r²SCAN run on Mg4NiIrIn2 (P-6m2) finished: atomic volume = 19 Å^3/atom
r²SCAN run on orthorhombic La-Au compound La2Au (No. 62) finished: atomic volume = 31 Å^3/atom
r²SCAN run on tetragonal barium palladium indium antimonide Ba2Pd4InSb3 (No. 115) finished: atomic volume = 24 Å^3/atom
r²SCAN run on cubic lithium cesium molybdate finished: atomic volume = 21 Å^3/atom
r2SCAN+rVV10 run on monoclinic HgBrF5 (No. 15) finished: atomic volume = 14 Å^3/atom
r²SCAN run on Sr2Pd3AgGa4 (P-4m2) finished: atomic volume = 20 Å^3/atom
r²SCAN run on tetragonal Hf-Pd-In compound HfPd9In2 (No. 123) finished: atomic volume = 16 Å^3/atom
r²SCAN run on La4GeSi3 (Cm) finished: atomic volume = 26 Å^3/atom
r2SCAN+U run on monoclinic potassium cobalt oxide K5Co2O6 (No. 15) finished: atomic volume = 18 Å^3/atom
r2SCAN+rVV10 run on monoclinic NpAsTe (No. 11) finished: atomic volume = 26 Å^3/atom
r²SCAN run on monoclinic La-Pt-Au compound La2PtAu (No. 11) finished: atomic volume = 27 Å^3/atom
r²SCAN run on Gd3Am2O10 (C2/m) finished: atomic volume = 13 Å^3/atom
r2SCAN+rVV10 run on monoclinic TeSeI2 (No. 8) finished: atomic volume = 37 Å^3/atom
r²SCAN run on Rh5IrZn4 (P4/mmm) finished: atomic volume = 13 Å^3/atom
r2SCAN+rVV10 run on monoclinic AgGe2AsSe6 (No. 15) finished: atomic volume = 25 Å^3/atom
r²SCAN run on monoclinic bismuth gallium chromium sulfide BiGaCr2S6 (No. 11) finished: atomic volume = 21 Å^3/atom
r2SCAN+rVV10 run on Sr2MnScSe5 (Cmc21) finished: atomic volume = 25 Å^3/atom
r2SCAN+rVV10 run on rhombohedral GdH2Cl (No. 166) finished: atomic volume = 15 Å^3/atom
r²SCAN run on monoclinic Cu-Au-Zn compound Cu5Au2Zn5 (No. 12) finished: atomic volume = 13 Å^3/atom
r²SCAN run on monoclinic La-Ag-Ga compound La8Ag2Ga (No. 12) finished: atomic volume = 32 Å^3/atom
r²SCAN run on orthorhombic Sr-Zn-In compound Sr4Zn3In (No. 25) finished: atomic volume = 33 Å^3/atom
r2SCAN+rVV10 run on monoclinic AgTeCl6 (No. 12) finished: atomic volume = 26 Å^3/atom
r²SCAN run on CrPd5Te (P4/mmm) finished: atomic volume = 17 Å^3/atom
r²SCAN run on monoclinic calcium iron copper arsenide Ca3Fe2Cu2As4 (No. 13) finished: atomic volume = 20 Å^3/atom